CrSiP2N6 (C2/c, monoclinic) by r²SCAN → mass density 4.21 g cm⁻³, energy relative to competing phases 70 meV atom⁻¹, E_coh 4.99 eV atom⁻¹